First-principles data

Compound & System & Theory & Remark & Energy of segregation from the most favorable bulk Ru site (negative for exothermic segregation) [eV] \\
\hline
hcp Ru asymmetric 70° GB (10 -6 -4 1)/(8 -6 -2 -9) with interstitial F & MLFF-screened site, rank 57 out of 79 counting from the most stable, areal solute concentration 0.99 atoms/nm² & r²SCAN & not checked against measurements; it moved off that site as it relaxed & -2.40 \\